Simulation summary

Task: estimate the DFT (r2SCAN) result for GaSe₂ in P1, #1 (uniaxially strained by +2.4% along [100]).
Answer: electron effective mass m* 0.25 m₀

Q: What does HISS give for In6BSb7 in R3?
A: The electron effective mass m* is 0.05 m₀.

Q: What does r2SCAN+D3(BJ) give for C₆H₁₈N₈O₆S₂ in P1̄, #2 (under biaxial strain of -3.6% in the (001) plane, other dimensions fixed)?
A: The electron effective mass m* is 2.07 m₀.

Q: What does DFT-LDA give for BaSrLi2P2 in P-3m1?
A: The electron effective mass m* is 0.41 m₀.